Calculated properties

At the r²SCAN+rVV10 level, monoclinic Tl2AmP2S7 in No. 12 shows a magnetic moment per atom of 0.00 Bohr magnetons per atom.

According to r2SCAN, rhombohedral Co2NiRhAl4 intermetallic in No. 166 has a magnetic moment per atom of 0.00 Bohr magnetons per atom.

According to r2SCAN, trigonal TlMnTeO6 in No. 149 has a magnetic moment per atom of 0.25 Bohr magnetons per atom.

According to r2SCAN, orthorhombic Sc5ZrAu6 intermetallic in No. 71 has a magnetic moment per atom of 0.00 Bohr magnetons per atom.

At the r2SCAN level, orthorhombic Cr2MnCo intermetallic in No. 47 shows a magnetic moment per atom of 1.02 Bohr magnetons per atom.

According to r²SCAN+rVV10, orthorhombic Fr2CrS2 (francium chromium sulfide) in No. 72 has a magnetic moment per atom of 0.00 Bohr magnetons per atom.

At the r²SCAN+U level, monoclinic Co2Ta2O7 (cobalt tantalum oxide) in No. 12 shows a magnetic moment per atom of 0.00 Bohr magnetons per atom.

At the r2SCAN level, tetragonal Ba3Np2O7 (barium neptunium oxide) in No. 139 shows a magnetic moment per atom of 0.00 Bohr magnetons per atom.

According to r2SCAN, orthorhombic Sc2TiCo2 intermetallic in No. 71 has a magnetic moment per atom of 0.00 Bohr magnetons per atom.

At the r²SCAN+U level, α-PbNi(SeO3)2 shows a magnetic moment per atom of 0.00 Bohr magnetons per atom.

At the r2SCAN level, trigonal RaNiIO6 in No. 149 shows a magnetic moment per atom of 0.11 Bohr magnetons per atom.

According to r2SCAN, rhombohedral SrIrF6 (strontium iridium fluoride) in No. 148 has a magnetic moment per atom of 0.12 Bohr magnetons per atom.

At the r2SCAN level, tetragonal NaGdTiO4 (sodium gadolinium titanium oxide) in No. 129 shows a magnetic moment per atom of 0.00 Bohr magnetons per atom.

According to r²SCAN+U+rVV10, CuGa2(SeO3)4 in P21/c has a magnetic moment per atom of 0.00 Bohr magnetons per atom.

At the r²SCAN+rVV10 level, monoclinic RbAgBiCl6 (rubidium silver bismuth chloride) in No. 5 shows a magnetic moment per atom of 0.00 Bohr magnetons per atom.

At the r2SCAN level, monoclinic Ti4Pd3Al2 intermetallic in No. 12 shows a magnetic moment per atom of 0.00 Bohr magnetons per atom.

At the r2SCAN level, tetragonal SrCrIn5 intermetallic in No. 123 shows a magnetic moment per atom of 0.51 Bohr magnetons per atom.

According to r2SCAN, VNi15In4 in P4/mmm has a magnetic moment per atom of 0.13 Bohr magnetons per atom.

According to r²SCAN+rVV10, monoclinic C32H22CuF2N6S4 in No. 12 has a magnetic moment per atom of 0.01 Bohr magnetons per atom.

At the r2SCAN level, tetragonal YbFe2P2 (ytterbium iron phosphide) in No. 139 shows a magnetic moment per atom of 0.00 Bohr magnetons per atom.

According to r2SCAN, monoclinic BaPuV2O8 (barium plutonium vanadium oxide) in No. 12 has a magnetic moment per atom of 0.33 Bohr magnetons per atom.

At the r2SCAN level, La3CoZn2 in Pnma shows a magnetic moment per atom of 0.04 Bohr magnetons per atom.

According to r2SCAN, tetragonal YFeC (yttrium iron carbide) in No. 131 has a magnetic moment per atom of 0.00 Bohr magnetons per atom.

At the r2SCAN level, monoclinic CsNa2(CO3)2 in No. 12 shows a magnetic moment per atom of 0.09 Bohr magnetons per atom.

At the r²SCAN+U level, monoclinic CuZn2IrO6 (copper zinc iridium oxide) in No. 14 shows a magnetic moment per atom of 0.00 Bohr magnetons per atom.

According to r2SCAN, orthorhombic FeCo intermetallic in No. 65 has a magnetic moment per atom of 2.35 Bohr magnetons per atom. In experiments on FeCo (phase not stated), the saturation moment per atom is 2.4 μB (293 K).

According to r2SCAN, monoclinic Na2NiIO6 in No. 12 has a magnetic moment per atom of 0.30 Bohr magnetons per atom.

According to r2SCAN, tetragonal CaLa2Mg intermetallic in No. 123 has a magnetic moment per atom of 0.00 Bohr magnetons per atom.

According to r²SCAN+rVV10, cubic NiZr6Br15 (nickel zirconium bromide) in No. 229 has a magnetic moment per atom of 0.05 Bohr magnetons per atom.

At the r²SCAN+rVV10 level, hexagonal K6CoSe4 (potassium cobalt selenide) in No. 186 shows a magnetic moment per atom of 0.00 Bohr magnetons per atom.

At the r2SCAN level, Y4ScAg in P4/mmm shows a magnetic moment per atom of 0.12 Bohr magnetons per atom.

At the r2SCAN level, monoclinic FeNi6Al3 intermetallic in No. 11 shows a magnetic moment per atom of 0.46 Bohr magnetons per atom.